Simulation summary

half-Heusler TiPtGe (F-43m), (111) surface by r²SCAN → surface energy per unit area 1.77 J m-2
CuHg6Zn8CmSe8S8 (Cm, No. 8) by r²SCAN+rVV10 → E_form -0.65 eV per atom
PbPa2O6 (P-31m) by r²SCANh → theoretical direct gap Eg^dir 3.89 eV, crystal density 8.28 g/cc, E_compound − E_competing phases 136 meV per atom
Bi12AuTa3O28 (P1, No. 1) by HSE → magnetic moment 0.00 μB per atom
BiZnO3 (R3, No. 146) by r²SCAN → volume per atom 12.7 Å^3/atom
Y2Pd6B (P4/mmm, No. 123) by r²SCAN → E_form -0.80 eV per atom
Ag15Pd2Ir15S32 (R-3m, No. 166) by r²SCANh → E_form -0.44 eV per atom
Zn3TeO6 (R-3), (01-12) surface by r²SCAN → surface energy per unit area 0.99 J m-2
Zr5Ge2Bi2 (Cmce, No. 64) by HSE → theoretical band gap Eg 0.00 eV
Mn2CoAlC (P4/mmm) by r²SCAN → E_form -0.12 eV per atom
YAl4N5 (P63mc, No. 186), v_N^{0} by r²SCAN → change in net magnetic moment per vacancy 1 Bohr magnetons
Ga(OH)2Cl (P1, No. 1) by r²SCAN → volume per atom 11.8 Å^3/atom
RbSc3Zr2N6 (P-3m1, No. 164) by r²SCAN → modulus of rigidity (G) 105 GPa, Young's modulus (Y) 260 GPa
TlTi2OTe2 (P4/mmm, No. 123) by r²SCAN → magnetic moment 0.00 μB per atom
V5S8(1 1 -1) (C2/m, No. 12) by RPBE (remark: on (11−1), next to V) → dissociative adsorption barrier of gas-phase CO2 (RPBE) 2.01 eV, DFT-RPBE energy of side-by-side CO2 dissociation products 0.66 eV, RPBE transition-state energy for CO2 dissociation 2.01 eV
Rb2CaCdF6 (P4/nbm, No. 125) by r²SCAN → stabilisation energy of the self-trapped hole relative to the delocalised hole 0.60 eV, separation between the STH level and the top of the valence band 1.54 eV